Simulation summary

| compound | case | theory | C–H bond length [angstrom] | C–O bond length [angstrom] | carbon–carbon bond length [angstrom] | vertical position with respect to the top non-H surface atom prior to adsorption [angstrom] |
|---|---|---|---|---|---|---|
| α-cristobalite SiO2(101) with 4.9 single silanols per nm² | C atom (in a molecule with no bond to the surface; bonded to 2 H, O and C; one of 3 alike) of intact adsorbed B(OEt)3, coverage 0.61 per nm² | r2SCAN+rVV10 | 1.09 | 1.45 | 1.51 | 1.6 |